Calculated properties

* KReF6 in Fm-3m: HLE17 degree of spin polarisation around EF 100 %, largest local magnetic moment (spin contribution) 1.658 μ_B
* CeYLi4In2 in P4/mmm: GGA-PBEsol degree of spin polarisation around EF 80.03 %